| compound | space group | system | method | remark | result |
|---|---|---|---|---|---|
| (001)-oriented NbGa surface | I4_1/amd, No. 141 | 19.7 Å thick film | HSE06 hybrid DFT | - | density of states within about 0.2 eV of the Fermi level 0.436 states/eV per atom |
| VMoO5 | P4/n, No. 85 | Ge substitutional on O (Ge_O) (2-fold site), 1 in every 20 substituted | DFT (PBEsol) | doubtful | largest spin moment on one atom 1.638 μB |